First-principles data

## diffusion of the Si vacancy along the (101) twin boundary in MnP-type NiSi
GGA-PBEsol results
remark: not checked against measurements
energy of the defect at the boundary minus that of the same defect in bulk NiSi: 0.11 eV